Calculated properties

Task: estimate the MVS result for a (11-20)-oriented surface of O4SrU [R-3m, #166] (d_slab = 7.8 Å).
Answer: VBM depth below vacuum 5.03 eV